r2SCAN on r2SCAN+rVV10 geometries predicts that a surface Hf atom (bonded to 6 O, and to Cl of the adsorbate; 1.3 Å below the adsorbate-free surface's top heavy atom) beside reacted Si(nPr)Cl3 (split into C3H7Cl2Si (on O) and Cl (on Hf)) on a-HfO2 with OH coverage of 6.7 nm⁻² (adsorbed at an areal density of 0.84/nm²) (remark: one small patch, and a learned potential made the glass; other products may be lower) has a Bader charge of Hf (ground state) of 2.66 e and a Bader charge of Hf (with the core hole, counting its charge) of 2.78 e.